Simulation summary

formula & space group & functional & remark & volume [Å³/atom] \\
\hline
tetragonal Mg$_{2}$ZnN$_{2}$ & I4/mmm, no. 139 & LDA & - & 11.7 \\
orthorhombic PdAg$_{5}$ & Cmmm, no. 65 & PBEsol & - & 16.2 \\
NbMo2 & P-3m1 & PBEsol & - & 15.9 \\
Sc2In2AlGa2N7 & Cm & PBEsol & - & 10.8 \\
monoclinic Si$_{3}$CO$_{8}$ & C2, no. 5 & HSE06 & - & 14.1 \\
HgSb2SeSCl2 & Cm & PET-OMat-S (machine-learned potential) & doubtful: it relaxed to a cell whose proportions differ from the given one's by over 8% & 31.6 \\
monoclinic ordered Ag$_{2}$HgSi$_{0.5}$Ge$_{0.5}$S$_{3}$Te & Pm, no. 6 & HSE06 & - & 24.9 \\
orthorhombic ordered Zn$_{0.5}$Mg$_{0.5}$S$_{0.75}$Se$_{0.25}$ & Pmm2, no. 25 & HSE06 & - & 22.1 \\